Calculated properties

| formula | symmetry | system | functional | tensile surface stress τ averaged over in-plane directions [N/m] |
|---|---|---|---|---|
| Sc3As2S | P-3m1 | (10-12) surface, ending in Sc3As2S over Sc3As2S | r2SCAN | 1.7 |